Calculated properties

HSE06 predicts that Ru at an interstitial site in alpha-Al₂O₃ (most stable geometry for each charge state) (remark: the supercell may bias an open shell's anisotropy; not checked against measurements) has a formation energy relative to the unstrained crystal at -1.5% hydrostatic volume strain, charge +1, Fermi energy at the valence band edge of 396 meV, a formation energy relative to the unstrained crystal at +1.5% hydrostatic volume strain, charge +1, Fermi energy at the valence band edge of -384 meV, a ΔE_form (-2% biaxial strain, (001) plane, q = +1, EF at VBM) of 734 meV, a ΔE_form (+2% biaxial strain, (001) plane, q = +1, EF at VBM) of -532 meV, a change in defect formation energy at -1% strain under uniaxial stress along [100] for charge state +1, most favorable orientation, Fermi level at the VBM of 113 meV and a change in defect formation energy at +1% strain under uniaxial stress along [100] for charge state +1, most favorable orientation, Fermi level at the VBM of -117 meV. HSE06 gives the B–F complex (B_{Ga}–F_{N}) in GaN (most stable geometry for each charge state) (remark: not checked against measurements) a formation energy relative to the unstrained crystal at -1.5% hydrostatic volume strain, charge +2, Fermi energy at the valence band edge of -80 meV, a formation energy relative to the unstrained crystal at +1.5% hydrostatic volume strain, charge +2, Fermi energy at the valence band edge of 71 meV, a ΔE_form (-2% biaxial strain, (001) plane, q = +2, EF at VBM) of 45 meV, a ΔE_form (+2% biaxial strain, (001) plane, q = +2, EF at VBM) of 160 meV, a change in defect formation energy at -1% strain under uniaxial stress along [100] for charge state +2, most favorable orientation, Fermi level at the VBM of 11 meV and a change in defect formation energy at +1% strain under uniaxial stress along [100] for charge state +2, most favorable orientation, Fermi level at the VBM of 18 meV. HSE06 gives H at an interstitial site in ZnO (most stable geometry for each charge state) (remark: not checked against measurements) a formation energy relative to the unstrained crystal at -1.5% hydrostatic volume strain, charge +1, Fermi energy at the valence band edge of 126 meV, a formation energy relative to the unstrained crystal at +1.5% hydrostatic volume strain, charge +1, Fermi energy at the valence band edge of -124 meV, a ΔE_form (-2% biaxial strain, (001) plane, q = +1, EF at VBM) of 186 meV, a ΔE_form (+2% biaxial strain, (001) plane, q = +1, EF at VBM) of -183 meV, a formation energy relative to the unstrained crystal at -1% strain under [100] uniaxial stress, charge +1, Fermi energy at the valence band edge of 42 meV and a formation energy relative to the unstrained crystal at +1% strain under [100] uniaxial stress, charge +1, Fermi energy at the valence band edge of -10 meV. HSE06 predicts that Ni at the Si position in 4H-SiC (most stable geometry for each charge state) (remark: not checked against measurements) has a formation energy relative to the unstrained crystal at -1.5% hydrostatic volume strain, defect charge 0 of 40 meV, a formation energy relative to the unstrained crystal at +1.5% hydrostatic volume strain, defect charge 0 of -41 meV, a change in defect formation energy at -2% biaxial strain in the (001) plane for charge state 0 of -3 meV, a change in defect formation energy at -1% strain under uniaxial stress along [100] for charge state 0, most favorable orientation of -51 meV and a change in defect formation energy at +1% strain under uniaxial stress along [100] for charge state 0, most favorable orientation of -53 meV. HSE06 predicts that the N–vacancy complex (N_{O}–V_{O}) in hexagonal La₂O₃ (most stable geometry for each charge state) (remark: the supercell may bias an open shell's anisotropy; not checked against measurements) has a formation energy relative to the unstrained crystal at -1.5% hydrostatic volume strain, defect charge 0 of 68 meV, a formation energy relative to the unstrained crystal at +1.5% hydrostatic volume strain, defect charge 0 of -77 meV, a change in defect formation energy at -2% biaxial strain in the (001) plane for charge state 0 of 246 meV, a change in defect formation energy at +2% biaxial strain in the (001) plane for charge state 0 of -255 meV, a change in defect formation energy at -1% strain under uniaxial stress along [100] for charge state 0, most favorable orientation of 22 meV and a change in defect formation energy at +1% strain under uniaxial stress along [100] for charge state 0, most favorable orientation of -20 meV. HSE06 predicts that the N–Ti complex (N_{O}–Ti_{Hf}) in monoclinic HfO₂ (most stable geometry for each charge state) (remark: not checked against measurements) has a formation energy relative to the unstrained crystal at -1.5% hydrostatic volume strain, charge +3, Fermi energy at the valence band edge of -6 meV, a formation energy relative to the unstrained crystal at +1.5% hydrostatic volume strain, charge +3, Fermi energy at the valence band edge of -39 meV, a ΔE_form (-2% biaxial strain, (001) plane, q = +3, EF at VBM) of -244 meV, a ΔE_form (+2% biaxial strain, (001) plane, q = +3, EF at VBM) of -22 meV, a formation energy relative to the unstrained crystal at -1% strain under [100] uniaxial stress, charge +3, Fermi energy at the valence band edge of -44 meV and a formation energy relative to the unstrained crystal at +1% strain under [100] uniaxial stress, charge +3, Fermi energy at the valence band edge of 34 meV. HSE06 predicts that the N–vacancy complex (N_{As}–V_{As}) in GaAs (most stable geometry for each charge state) has a formation energy relative to the unstrained crystal at -1.5% hydrostatic volume strain, charge +1, Fermi energy at the valence band edge of -255 meV, a formation energy relative to the unstrained crystal at +1.5% hydrostatic volume strain, charge +1, Fermi energy at the valence band edge of 232 meV, a change in defect formation energy at -2% biaxial strain in the (001) plane, most favorable orientation, charge state +1, Fermi level at the VBM of -512 meV, a change in defect formation energy at +2% biaxial strain in the (001) plane, most favorable orientation, charge state +1, Fermi level at the VBM of 315 meV, a change in defect formation energy at -1% strain under uniaxial stress along [110] for charge state +1, most favorable orientation, Fermi level at the VBM of -136 meV and a change in defect formation energy at +1% strain under uniaxial stress along [110] for charge state +1, most favorable orientation, Fermi level at the VBM of 56 meV. HSE06 gives Mn at an interstitial site in zinc-blende SiGe (atomically ordered alloy, global-minimum geometry for each charge state q) (remark: not checked against measurements) a formation energy relative to the unstrained crystal at -1.5% hydrostatic volume strain, charge +2, Fermi energy at the valence band edge of 111 meV, a formation energy relative to the unstrained crystal at +1.5% hydrostatic volume strain, charge +2, Fermi energy at the valence band edge of -107 meV, a change in defect formation energy at -2% biaxial strain in the (001) plane, most favorable orientation, charge state +2, Fermi level at the VBM of 387 meV, a change in defect formation energy at +2% biaxial strain in the (001) plane, most favorable orientation, charge state +2, Fermi level at the VBM of 160 meV, a change in defect formation energy at -1% strain under uniaxial stress along [110] for charge state +2, most favorable orientation, Fermi level at the VBM of 187 meV and a change in defect formation energy at +1% strain under uniaxial stress along [110] for charge state +2, most favorable orientation, Fermi level at the VBM of 38 meV. HSE06 gives Ni on Si's site in diamond cubic Si (space group Fd-3m) (in its lowest form at each charge) (remark: the spin is unsure) a formation energy relative to the unstrained crystal at -1.5% hydrostatic volume strain, charge -2, Fermi energy at the valence band edge of -50 meV, a formation energy relative to the unstrained crystal at +1.5% hydrostatic volume strain, charge -2, Fermi energy at the valence band edge of 41 meV, a change in defect formation energy at -1% strain under uniaxial stress along [110] for charge state -2, most favorable orientation, Fermi level at the VBM of -193 meV and a change in defect formation energy at +1% strain under uniaxial stress along [110] for charge state -2, most favorable orientation, Fermi level at the VBM of -122 meV. HSE06 predicts that F at an interstitial site in bixbyite In₂O₃ (most stable geometry for each charge state) (remark: not checked against measurements) has a formation energy relative to the unstrained crystal at -1.5% hydrostatic volume strain, charge -1, Fermi energy at the valence band edge of 111 meV, a formation energy relative to the unstrained crystal at +1.5% hydrostatic volume strain, charge -1, Fermi energy at the valence band edge of -108 meV, a change in defect formation energy at -2% biaxial strain in the (001) plane, most favorable orientation, charge state -1, Fermi level at the VBM of 146 meV, a change in defect formation energy at +2% biaxial strain in the (001) plane, most favorable orientation, charge state -1, Fermi level at the VBM of -149 meV, a change in defect formation energy at -1% strain under uniaxial stress along [110] for charge state -1, most favorable orientation, Fermi level at the VBM of 2 meV and a change in defect formation energy at +1% strain under uniaxial stress along [110] for charge state -1, most favorable orientation, Fermi level at the VBM of -46 meV. HSE06 predicts that F on O's site next to a vacancy of Mg in MgO (space group Fm-3m) (in its lowest form at each charge) (remark: the supercell may bias an open shell's anisotropy; not checked against measurements) has a formation energy relative to the unstrained crystal at -1.5% hydrostatic volume strain, defect charge 0 of 27 meV, a formation energy relative to the unstrained crystal at +1.5% hydrostatic volume strain, defect charge 0 of -35 meV, an E_f(ε) − E_f(0) for charge state q = 0, biaxial strain ε = -2% in the (001) plane, most favorable orientation of -26 meV, an E_f(ε) − E_f(0) for charge state q = 0, biaxial strain ε = +2% in the (001) plane, most favorable orientation of -161 meV, a change in defect formation energy at -1% strain under uniaxial stress along [110] for charge state 0, most favorable orientation of -5 meV and a change in defect formation energy at +1% strain under uniaxial stress along [110] for charge state 0, most favorable orientation of -38 meV. HSE06 predicts that the H–H complex (Hᵢ–Hᵢ) in wurtzite BeO (space group P6₃mc) (most stable geometry for each charge state) (remark: the pair may not be bound; not checked against measurements) has a formation energy relative to the unstrained crystal at -1.5% hydrostatic volume strain, charge -2, Fermi energy at the valence band edge of 294 meV, a formation energy relative to the unstrained crystal at +1.5% hydrostatic volume strain, charge -2, Fermi energy at the valence band edge of -290 meV, a ΔE_form (-2% biaxial strain, (001) plane, q = -2, EF at VBM) of 527 meV, a ΔE_form (+2% biaxial strain, (001) plane, q = -2, EF at VBM) of -791 meV, a change in defect formation energy at -1% strain under uniaxial stress along [100] for charge state -2, most favorable orientation, Fermi level at the VBM of 113 meV and a change in defect formation energy at +1% strain under uniaxial stress along [100] for charge state -2, most favorable orientation, Fermi level at the VBM of -148 meV. HSE06 predicts that the vacancy–H complex (V_{Sn}–Hᵢ) in rutile SnO₂ (space group P4₂/mnm) (most stable geometry for each charge state) (remark: not checked against measurements) has a formation energy relative to the unstrained crystal at -1.5% hydrostatic volume strain, charge -3, Fermi energy at the valence band edge of 148 meV, a formation energy relative to the unstrained crystal at +1.5% hydrostatic volume strain, charge -3, Fermi energy at the valence band edge of -173 meV, a ΔE_form (-2% biaxial strain, (001) plane, q = -3, EF at VBM) of 303 meV, a ΔE_form (+2% biaxial strain, (001) plane, q = -3, EF at VBM) of -410 meV, a change in defect formation energy at -1% strain under uniaxial stress along [100] for charge state -3, most favorable orientation, Fermi level at the VBM of 42 meV and a change in defect formation energy at +1% strain under uniaxial stress along [100] for charge state -3, most favorable orientation, Fermi level at the VBM of -35 meV. GGA-PBEsol predicts that a Ti substitutional in Ru (remark: this method missed its lab check) has a ΔEf at a hydrostatic volume change ΔV/V0 = -1.5% of 51 meV, a ΔEf at a hydrostatic volume change ΔV/V0 = +1.5% of -54 meV, a strain-induced change in formation energy, (001) biaxial strain of -2% of 53 meV, a strain-induced change in formation energy, (001) biaxial strain of +2% of -75 meV, a change in defect formation energy at -1% strain under uniaxial stress along [100] of 9 meV and a change in defect formation energy at +1% strain under uniaxial stress along [100] of -13 meV. HSE06 predicts that the As–vacancy pair (As_{C}–V_{C}) in diamond (C) (most stable geometry for each charge state) has a formation energy relative to the unstrained crystal at -1.5% hydrostatic volume strain, charge -1, Fermi energy at the valence band edge of 217 meV, a formation energy relative to the unstrained crystal at +1.5% hydrostatic volume strain, charge -1, Fermi energy at the valence band edge of -217 meV, a change in defect formation energy at -2% biaxial strain in the (001) plane, most favorable orientation, charge state -1, Fermi level at the VBM of 347 meV, a change in defect formation energy at +2% biaxial strain in the (001) plane, most favorable orientation, charge state -1, Fermi level at the VBM of -778 meV, a change in defect formation energy at -1% strain under uniaxial stress along [110] for charge state -1, most favorable orientation, Fermi level at the VBM of -106 meV and a change in defect formation energy at +1% strain under uniaxial stress along [110] for charge state -1, most favorable orientation, Fermi level at the VBM of -363 meV. GGA-PBEsol gives an Ag substitutional in Ta (space group Im3̄m) (remark: this method missed its lab check) a ΔEf at a hydrostatic volume change ΔV/V0 = -1.5% of -23 meV, a ΔEf at a hydrostatic volume change ΔV/V0 = +1.5% of 19 meV, a strain-induced change in formation energy, (110) biaxial strain of -2% of -36 meV, a strain-induced change in formation energy, (110) biaxial strain of +2% of 18 meV, a change in defect formation energy at -1% strain under uniaxial stress along [100] of -5 meV and a change in defect formation energy at +1% strain under uniaxial stress along [100] of 2 meV. HSE06 gives Cr on Ti's site in anatase TiO2 (space group I41/amd) (in its lowest form at each charge) (remark: the supercell may bias an open shell's anisotropy; not checked against measurements) a formation energy relative to the unstrained crystal at -1.5% hydrostatic volume strain, charge +1, Fermi energy at the valence band edge of -22 meV, a ΔE_form (-2% biaxial strain, (001) plane, q = +1, EF at VBM) of -148 meV and a change in defect formation energy at -1% strain under uniaxial stress along [100] for charge state +1, most favorable orientation, Fermi level at the VBM of -55 meV. HSE06 predicts that the B–vacancy complex (B_{Si}–V_{O}) in quartz (SiO₂) (space group P3₂21) (most stable geometry for each charge state) (remark: the pair may not be bound; not checked against measurements) has a formation energy relative to the unstrained crystal at -1.5% hydrostatic volume strain, charge -1, Fermi energy at the valence band edge of -77 meV, a formation energy relative to the unstrained crystal at +1.5% hydrostatic volume strain, charge -1, Fermi energy at the valence band edge of 74 meV, a ΔE_form (-2% biaxial strain, (001) plane, q = -1, EF at VBM) of -157 meV, a ΔE_form (+2% biaxial strain, (001) plane, q = -1, EF at VBM) of 156 meV, a change in defect formation energy at -1% strain under uniaxial stress along [100] for charge state -1, most favorable orientation, Fermi level at the VBM of -74 meV and a change in defect formation energy at +1% strain under uniaxial stress along [100] for charge state -1, most favorable orientation, Fermi level at the VBM of -1 meV. GGA-PBEsol predicts that Y at the Zr position in rock-salt ZrN (space group Fm3̄m) (remark: not checked against measurements) has a ΔEf at a hydrostatic volume change ΔV/V0 = -1.5% of 99 meV, a ΔEf at a hydrostatic volume change ΔV/V0 = +1.5% of -97 meV, a strain-induced change in formation energy, (001) biaxial strain of -2% of 222 meV, a strain-induced change in formation energy, (001) biaxial strain of +2% of -204 meV, a change in defect formation energy at -1% strain under uniaxial stress along [100] of 45 meV and a change in defect formation energy at +1% strain under uniaxial stress along [100] of -43 meV. HSE06 predicts that a vacancy on the Ca sublattice in CaF₂ (space group Fm3̄m) (most stable geometry for each charge state) (remark: not checked against measurements) has a formation energy relative to the unstrained crystal at -1.5% hydrostatic volume strain, charge -2, Fermi energy at the valence band edge of 138 meV, a formation energy relative to the unstrained crystal at +1.5% hydrostatic volume strain, charge -2, Fermi energy at the valence band edge of -147 meV, a change in defect formation energy at -2% biaxial strain in the (001) plane, most favorable orientation, charge state -2, Fermi level at the VBM of 120 meV, a change in defect formation energy at +2% biaxial strain in the (001) plane, most favorable orientation, charge state -2, Fermi level at the VBM of -546 meV, a change in defect formation energy at -1% strain under uniaxial stress along [110] for charge state -2, most favorable orientation, Fermi level at the VBM of 18 meV and a change in defect formation energy at +1% strain under uniaxial stress along [110] for charge state -2, most favorable orientation, Fermi level at the VBM of -66 meV. GGA-PBEsol predicts that a Ti substitutional in Ag (remark: this method missed its lab check) has a ΔEf at a hydrostatic volume change ΔV/V0 = -1.5% of -1 meV, a ΔEf at a hydrostatic volume change ΔV/V0 = +1.5% of 1 meV, a strain-induced change in formation energy, (111) biaxial strain of -2% of 0 meV, a strain-induced change in formation energy, (111) biaxial strain of +2% of 14 meV, a change in defect formation energy at -1% strain under uniaxial stress along [100] of -1 meV and a change in defect formation energy at +1% strain under uniaxial stress along [100] of -1 meV. GGA-PBEsol predicts that an Y substitutional in Al (remark: this method missed its lab check) has a ΔEf at a hydrostatic volume change ΔV/V0 = -1.5% of 127 meV, a ΔEf at a hydrostatic volume change ΔV/V0 = +1.5% of -122 meV, a strain-induced change in formation energy, (111) biaxial strain of -2% of 231 meV, a strain-induced change in formation energy, (111) biaxial strain of +2% of -143 meV, a change in defect formation energy at -1% strain under uniaxial stress along [100] of 23 meV and a change in defect formation energy at +1% strain under uniaxial stress along [100] of -26 meV. HSE06 gives the O–Si complex (O_{N}–Si_{Al}) in AlN (most stable geometry for each charge state) (remark: not checked against measurements) a formation energy relative to the unstrained crystal at -1.5% hydrostatic volume strain, charge -1, Fermi energy at the valence band edge of 61 meV, a ΔE_form (-2% biaxial strain, (001) plane, q = -1, EF at VBM) of 118 meV and a change in defect formation energy at -1% strain under uniaxial stress along [100] for charge state -1, most favorable orientation, Fermi level at the VBM of -4 meV. RPBE gives a Zn substitutional in fcc Co (remark: this method missed its lab check) a ΔEf at a hydrostatic volume change ΔV/V0 = -1.5% of 43 meV, a ΔEf at a hydrostatic volume change ΔV/V0 = +1.5% of -43 meV, a strain-induced change in formation energy, (111) biaxial strain of -2% of 82 meV, a strain-induced change in formation energy, (111) biaxial strain of +2% of -84 meV, a change in defect formation energy at -1% strain under uniaxial stress along [100] of 7 meV and a change in defect formation energy at +1% strain under uniaxial stress along [100] of -9 meV.